DFT (LDA) predicts that monoclinic TeSe5 in C2 (C2-ordered, unlike-pair fraction 17%) (remark: doubtful: it includes the strain energy of another functional's geometry) has a relative energy taking the C2 atomic ordering with 33% unlike-species pairs as zero of 2.868 meV/atom.